Simulation summary

## gas-phase dissociative ionization e⁻ + VCl3(OSiMe3) → VCl2(OSiMe3) + Cl⁺ + 2 e⁻
B2GP-PLYP-D3(BJ)//ωB97X-D3(BJ) results
remark: not checked against measurements
0 K thermochemical limit for the reaction: 16.30 eV

## amorphous oxide with a metal composition of In:Ga:Zn = 5:1:3, O atom (bonded to 3 In; 3.91 Å from the defect) at interstitial H (charge +1; as a hydroxyl; nearest metals Ga at 2.3 Å, In at 2.5 Å, Ga at 2.8 Å, In at 2.9 Å and Zn at 3.0 Å)
DFT (r2SCAN) results
remark: such values missed their lab check; a learned potential made the glass; includes a lasting rearrangement of the glass
C_Q(¹⁷O): 5.28 MHz
quadrupole asymmetry parameter η: 0.44

## zinc blende GaN co-doped with 12.5% Sr and 12.5% Sn on the cation sites, fully relaxed, single Ga$_{36}$Sr$_6$Sn$_6$N$_{48}$ SQS
r²SCAN+rVV10 results
N effective coordination number: 3.6
average bond length of N: 1.981 Å

## HfZrO4 [Pc], La on Zr's site next to W on Hf's site, an ordered alloy, in its lowest form at each charge
DD-r²SCAN results
remark: the supercell may bias an open shell's anisotropy; not checked against measurements
algebraically smallest eigenvalue of P$_{ij}$, the elastic dipole tensor, in the 0 charge state (positive if the crystal expands): 9.6 eV
intermediate eigenvalue of the elastic dipole tensor in charge state 0 (positive for lattice expansion): 12.1 eV
elastic dipole tensor, max. principal value (q = 0, > 0 for expansion): 18.2 eV

## gas-phase ion-pair formation e⁻ + V(NMe2) → V⁻ + NMe2⁺ (rearranged) + e⁻
CCSD(T)//ωB97X-D3(BJ) results
remark: not checked against measurements
0 K thermochemical limit for the reaction: 8.34 eV

## layer of Ni adatoms on the Al-terminated (100) surface of NiAl, cell cross-section 1.0 nm^2
r²SCAN+rVV10//rev-vdW-DF2 results
remark: not checked against measurements; may include the slab's own magnetism; the program warned about an electronic state
mean formation energy per adsorbate under Ni-rich conditions (μ_Ni of the bulk solid) at 4.0 nm⁻²: -0.26 eV
mean formation energy per adsorbate under Ni-rich conditions (μ_Ni of the bulk solid) at 6.0 nm⁻²: -0.23 eV
mean formation energy per adsorbate under Ni-rich conditions (μ_Ni of the bulk solid) at 8.0 nm⁻²: -0.20 eV
mean formation energy per adsorbate under Ni-rich conditions (μ_Ni of the bulk solid) at 20.1 nm⁻²: 0.03 eV

## the aqueous equilibrium [Hg(C2H8N2)(H2O)4]²⁺ ⇌ [Hg(C2H8N2)(OH)]⁺ + 3 H2O + H⁺, ligand, in any protonation state: ethylenediamine
PBE0-D3(BJ)/SMD//B3LYP-D4 with 12 explicit outer waters results
remark: the same calculation in ωB97M-V/SMD missed its lab check; the method's mean absolute error on like measurements is 2.2 log units
acid dissociation constant (pKa) at 25 °C: 1.1

## 4H-SiC [P6$_3$mc], O–Al defect pair (O$_\text{i}$–Al$_\text{Si}$), 4H polytype, charge 0, Cs symmetry, local vibrational mode: the 2nd highest of 2, mostly of atoms other than the defect's O
HSE06 at r²SCAN's lattice results
remark: may lie within the host's longitudinal optical band
harmonic vibrational frequency: 1014 cm^-1

## α-quartz SiO$_2$, Cu–C defect pair (Cu$_\text{i}$–C$_\text{O}$), charge +2, spin 1/2, about C1 symmetry, nucleus: O with 2 Si at 1.60 to 1.61 Å, 2.67 Å from the atom with the most spin
hybrid DFT (HSE06) results
remark: may be spin-contaminated
¹⁷O Fermi contact term: -22.7 MHz
uniaxial hyperfine constant b of the oxygen-17 nucleus (A∥ = a + 2b): -5.08 MHz
e²qQ/h for ¹⁷O: -4.95 MHz
η: 0.13
spin-up minus spin-down electron count in the atom's Voronoi cell: 0.035 electrons
s-projected spin magnetization within the atom's PAW sphere: 0.003 electrons

## bare Al(111) surface, surface Al atom (bonded to 9 Al, and to C of the adsorbate; 0.1 Å above the adsorbate-free surface's top heavy atom) beside reacted Mo(CO)6 (split into C6MoO5 (on Al) and O (on Al)), coverage = 0.91/nm2
r²SCAN on r²SCAN+rVV10 geometries results
remark: other products may be lower
ground-state q$_{Bader}$(Al): 0.94 e
Bader charge on core-ionised Al, counting the hole's positive charge: -0.36 e

## V$_2$AlC [P6$_3$/mmc], interstitial Sb (Sb$_\text{i}$)
optB86b-vdW on r²SCAN geometries results
remark: not checked against measurements; it pushes an atom of Al off its site
dissolution energy of Sb, referenced to bulk Sb: 4.10 eV

## luzonite Ga3AlAs4 [P-43m], P on Al's site, an ordered alloy
DD-RSH-CAM results
remark: a charge may not be stable
(2+/1+) double donor level above the valence band: 0.84 eV
(2+/1+) double donor level below the conduction band: 1.05 eV
(1+/0) donor level above the valence band: 1.05 eV
(1+/0) donor level below the conduction band: 0.84 eV
(0/1−) acceptor level above the valence band: 1.80 eV
(0/1−) acceptor level below the conduction band: 0.09 eV

## non-crystalline GeSe$_2$, one N2 molecule, one amorphous cell, at the diffusion path's bottleneck, nearest atom 2.51 Å from its center in the gas-free matrix, minimum penetrant–matrix distance N–Se 3.03 Å
r²SCAN+rVV10 results
remark: a learned potential made the glass; the top is approximate, as no saddle converged
site-to-site jump distance across the barrier: 6.9 Å
Δr$_{max}$ of the glass atoms (initial to final state of the jump): 0.4 Å
diffusion barrier of that individual hop from its less stable site, with coarser settings: 0.66 eV
single-jump E$_a$ from the more stable side (coarser settings): 0.76 eV

## monoclinic HfO$_2$(001) sandwiched between Ti$_3$AlC(001) electrodes, Ti atom (bonded to 1 C at 2.08 Å, 4 Al at 2.77 to 2.92 Å and 4 Ti at 2.88 to 2.98 Å; 3.3 Å from the defect's centre; 4.1 Å into the electrode from the electrode's outer plane) at Cl on C's site (0.8 Å into the electrode from the electrode's outer plane) in a stack
DFT (r2SCAN) results
remark: one small model of the interface; includes a wider rearrangement of the stack; the stack's own moments are left out
q$_{Bader}$(Ti) in the ground state: 0.92 e

## MgAl$_2$O$_4$ spinel, substitutional Y on the Al site (YAl)
DFT (r2SCAN) results
Q$_{Bader}$(Y), q = 0: 2.17 e

## substitutional P on the Al site at the RuAl(110)/Ti(0001) coincidence interface, solute on the most open Al site, 1.26 nm² per solute atom, 10:18 surface-cell match, 5.3° rotation, Ti strain -2.2% and -4.2%
DFT (r2SCAN) results
remark: not checked against measurements; an idealized interface, with no sites tried inside the Ti
E$_{seg}$ vs. substitutional solute in bulk RuAl (E$_{seg}$ < 0: segregation favored): -0.10 eV